{"formula": "bare W(110) versus amorphous Si₃N₄ with surface densities of 4.3 nm⁻² NH₂ and 4.3 nm⁻² NH", "case": "initial uptake of bis(ethylbenzene)molybdenum after the inhibitor trimethoxy(propyl)silane (100 Pa; a full layer wherever it stays), gas-phase precursor at a pressure of 10 Pa", "xc": "transition-state theory on r²SCAN+rVV10 (no better than guessing on published processes)", "remark": "this method missed its lab check on sticking probabilities; first steps on ideal surfaces, not a film's selectivity; one patch of a glass that a learned potential made; the slab has a lower form; this approach missed its lab check on selectivity", "decadic logarithm of the uptake rate ratio r(W(110))/r(Si₃N₄) at 150 °C": -2.4}